Within r²SCAN ΔSCF on r²SCAN+rVV10 geometries, a surface O atom (bonded to Si, and to Mg of the adsorbate; 0.8 Å below the adsorbate-free surface's top heavy atom) beside reacted MgCp2 (split into C5H5Mg (on O) and C5H5 (on Si)) on dried amorphous SiO2, with strained, exposed Si and 1.4 free OH per nm² (coverage 0.69 per nm²) (remark: its lab check passed, but had no case like this; one small patch, and a learned potential made the glass; the surface is metastable, as it has a lower form; other products may be lower) is found to have an EB(O 1s) (adsorbate-free surface E_vac = 0, calibrated to one experimental line) of 536.22 eV, a ΔEB(O 1s) relative to the substrate line of -1.95 eV, an initial-state contribution to the O 1s core-level shift relative to the substrate peak of -1.67 eV and an O 1s final-state shift vs. the substrate line of -0.28 eV.